First-principles data

## tetragonal MgPd$_{2}$Pt$_{5}$ (114) in I4/mmm
r2SCAN+rVV10 results
surface energy: 2.0 J/m2

## orthorhombic LiGaO$_{2}$ (120) in Pna2$_{1}$
r²SCAN results
surface energy: 1.4 J/m2

## Th5AsS4 in Immm, (105) surface
r²SCAN results
surface energy: 0.9 J/m2

## monoclinic NbW$_{4}$ (001) in C2/m
r²SCAN results
surface energy: 3.6 J/m2

## Mn3Co3Ga2 in R3m, (0001) surface
r²SCAN results
surface energy: 2.1 J/m2

## K3In4Bi4 in C2/m, (001) surface
r2SCAN+rVV10 results
surface energy: 0.2 J/m2

## cubic Au$_{4}$(SO$_{4}$)Te (201) in P2$_{1}$3
r²SCAN results
remark: perhaps lowered by a distortion
surface energy: 0.2 J/m2

## rhombohedral Sr$_{3}$Ta$_{2}$O$_{8}$ (10$\bar{1}$1) in R$\bar{3}$m
r²SCAN results
remark: perhaps lowered by a distortion
surface energy: 0.7 J/m2

## D019 Fe3Ga in P63/mmc, (10-10) surface
r²SCAN results
surface energy: 1.8 J/m2

## PbTeO3 in P41, (201) surface
r²SCAN results
surface energy: 0.3 J/m2

## La2NiPtO6 in P21/c, (100) surface
r²SCAN results
surface energy: 1.4 J/m2

## rhombohedral Ag$_{6}$Cd (14$\bar{5}$0) in R$\bar{3}$
r²SCAN results
surface energy: 0.9 J/m2

## orthorhombic NbI$_{2}$Cl$_{2}$ (013) in Immm
r2SCAN+rVV10 results
surface energy: 0.2 J/m2

## rhombohedral La$_{6}$MoO$_{12}$ (0001) in R$\bar{3}$
r2SCAN+rVV10 results
surface energy: 0.8 J/m2

## tetragonal Mg$_{2}$ZrCu (100) in I4/mmm
r²SCAN results
surface energy: 1.4 J/m2

## rhombohedral Gd$_{2}$Fe$_{17}$C$_{3}$ (10$\bar{1}$1) in R$\bar{3}$m
r²SCAN results
surface energy: 2.3 J/m2